At the PET-OMat-S (machine-learned potential) level, Ca2GeAs2 [Cmc2_1] shows a mean atomic volume of 24.8 Å^3/atom. At the r²SCAN level, HgCd2ZnLa4Si4 [C2] (at 4.5 gigapascals) shows a mean atomic volume of 23.2 Å^3/atom.